Calculated properties

Crystal	Case	Method	Remark	Result
MgO(100) (clean surface)	surface Mg atom (bonded to 5 O, and to N of the adsorbate; 0.1 Å above the adsorbate-free surface's top heavy atom) beside intact adsorbed HNMe2, adsorbed at a surface density of 0.71 × 10¹⁴ per cm²	PBEsol ΔSCF on r2SCAN+rVV10 geometries	its calibration, in a metal, may not carry over	Mg 2p3/2 binding energy (referenced to the vacuum level of the adsorbate-free surface, calibrated to one measured line) 53.37 eV
amorphous In-Ga-Zn oxide (In:Ga:Zn = 1:3:6)	In atom (bonded to 5 O; to 6 O without the defect; 2.43 Å from the defect) at an O vacancy (charge +2; the missing O was bonded to 1 In and 3 Zn; nearest metals Zn at 2.2 Å, In at 2.4 Å, Zn at 2.8 Å, Ga at 3.0 Å and Zn at 3.0 Å)	HSE06 on r2SCAN geometries	such values missed their lab check, which had only other elements; a learned potential made the glass	¹¹⁵In C_Q 157 MHz
gas-phase reaction Al(CH3)3 + cyclo[OSiH2OSiH2] → Al(OSiH2OSiH2CH3)(CH3)2	second reactant: a molecular model of a siloxane ring of two Si; surface modeled: silica	CCSD(T)//ωB97X-D3(BJ)	not checked against measurements; the new group bends back onto the metal, which a surface may not allow	ΔH<sub>rxn</sub> at 298 K -197.8 kJ/mol
cubic diamond (carbon)	single vacancy (VC), total magnetization (μB): 0 for q = +2, 1 for q = +1	DD-r2SCAN	-	trap level E<sub>t</sub> − E<sub>v</sub> (+1/+2) 0.23 eV; trap depth E<sub>c</sub> − E<sub>t</sub> (+1/+2) 5.35 eV
the reaction C2* → 2 C* on Al/Ir-terminated IrAl(110)	-	rev-vdW-DF2	this method missed its lab check; the surface itself rearranges; only an estimate, as no saddle converged	activation barrier relative to the adsorbed reactant 2.28 eV
F/a-Al<sub>2</sub>O<sub>3</sub> at 7.2 F atoms nm⁻²	C atom (bonded to 3 H and N; one of 2 alike) of intact adsorbed HNMe2, adsorbed at a surface density of 0.90 × 10¹⁴ per cm²	r2SCAN on r2SCAN+rVV10 geometries	one small patch, and a learned potential made the glass; the surface is metastable, as it has a lower form	C Bader charge (ground state) 0.26 e; Bader charge on C in the core-hole state, including the charge of the hole -0.81 e; increase in the adsorbate's Bader electron population with the core hole (an overestimate of the charge transfer) 0.08; initial-state ΔBE(C 1s) range across like atoms (max − min) 0.15 eV
gaseous CF2ClI	name: chlorodifluoroiodomethane	B2GP-PLYP-D3(BJ)//ωB97X-D3(BJ)	not checked against measurements	vertical EA 0.18 eV; adiabatic electron affinity 1.43 eV; anion vertical detachment energy 2.71 eV
m-ZrO<sub>2</sub>(-111) hydroxylated with 4.5 bridging OH nm⁻²	reaction O-H* + Ru(EtCp)2 → O-Ru(EtCp)* + EtCpH (Ru(EtCp)2 = bis(ethylcyclopentadienyl)ruthenium) at a full inhibitor layer of trimethoxy(propyl)silane (bound by Si(nPr)(OMe)3 + H* → SiC5H13O2* + CH4O; 2.3 per nm²), 10 Pa gas pressure, 1.33 nm² cell	transition-state theory on rev-vdW-DF2//r2SCAN+rVV10	not checked against measurements; from a constrained structure, not a true saddle; with estimated vibrations	Arrhenius activation energy of the surface reaction starting from the adsorbed state at 250 °C 4.80 eV; base-10 logarithm of the unimolecular rate constant from the adsorbed state in s⁻¹ at 250 °C -33.7; log10 γ (γ = reaction probability per collision) at 250 °C -47.6
complex of TiF<sub>4</sub> with atomic hydrogen that precedes the gas-phase abstraction yielding TiF<sub>3</sub> and HF	doublet state	PBE0-D3(BJ)//ωB97X-D3(BJ)	not checked against measurements	ΔH_298 with respect to the isolated reactants -0.7 kJ/mol
the reaction Ti(NH3)F4* → Ti(NH2)F4* + H* on N/Ti-terminated TiN(100)	-	RPBE//rev-vdW-DF2	-	activation barrier relative to the adsorbed reactant 1.58 eV
amorphous indium gallium zinc oxide with an atomic ratio of In:Ga:Zn = 1:1:4	O atom (bonded to 3 Zn; 3.76 Å from the defect) at an O vacancy (charge 0; the missing O was bonded to 1 In, 1 Ga and 2 Zn; nearest metals Ga at 1.6 Å, Zn at 1.7 Å, In at 2.4 Å, Zn at 2.6 Å and Zn at 3.3 Å)	LAK on r2SCAN geometries	such values missed their lab check; a learned potential made the glass	¹⁷O quadrupolar coupling constant C_Q -3.59 MHz
clean (110) facet of W	reaction [CHO2]* + MoCl5 → Cl* + [CHO2]MoCl4* at a full inhibitor layer of HCOOH (bound by HCOOH → CHO2* + ½ H2; 7.4 per nm²), less one molecule per cell,, surface cell area 1.48 nm²	r2SCAN+rVV10	-	reacting Mo-O distance at the transition state 2.07 Å; reacting Mo-Cl distance at the transition state 3.01 Å; reacting Cl-W distance at the transition state 2.35 Å
(001)-(2×1) surface of Si, clean away from the reaction site	reaction CH3* + H* → CH4(g) (recombinative desorption) at facing atoms of two dimer rows (Si-CH3 and Si-H), 2.36 nm² supercell	RPBE//r2SCAN+rVV10	r2SCAN+rVV10 missed its lab check on barriers; a bare dimer is flat rather than buckled in some state; a state with two lone dangling bonds may have a lower, spin-polarized form	barrier height 2.81 eV; E<sub>a</sub>,rev (from adsorbed products) 1.50 eV
(0001)-oriented β-Si<sub>3</sub>N<sub>4</sub> with surface concentrations of 6.0 × 10¹⁴ NH<sub>2</sub>/cm² and 6.0 × 10¹⁴ NH/cm²	adsorbed product of the step N-SiH2Cl* + H → N-SiHCl* + H2 (earlier: SiH2Cl2 binds at N-H and loses Cl as HCl), adsorbed at a surface density of 0.67 × 10¹⁴ per cm²	r2SCAN on r2SCAN+rVV10 geometries	the product may have lower forms	change in the vacuum energy level from the adsorbate-free to the adsorbate-covered surface 0.56 eV
single Ni atom on S-deficient freestanding monolayer 1H-WS<sub>2</sub>, two neighbouring S atoms removed from the top surface	at its adsorption site for approach from above, sheet supercell of 79 atoms	HSE06+rVV10 on r2SCAN+rVV10 geometries	-	highest occupied level relative to vacuum on the atom side -6.04 eV; absolute LUMO level on the vacuum scale, atom side -4.31 eV
O vacancy near the amorphous HfO<sub>2</sub>/amorphous Al<sub>2</sub>O<sub>3</sub> interface	distance to interface 2 = 1.7 Å, in a-HfO<sub>2</sub>, neighbors 1 × Al, 2 × Hf, E<sub>F</sub> − E<sub>VBM</sub>(a-HfO<sub>2</sub>) = 0, μ from the O<sub>2</sub> molecule	HISS	one site in one model; includes a wider rearrangement of the stack; the carrier is trapped on other atoms nearby; not converged with the cell's size; not checked against measurements	defect formation energy in charge state +1 1.40 eV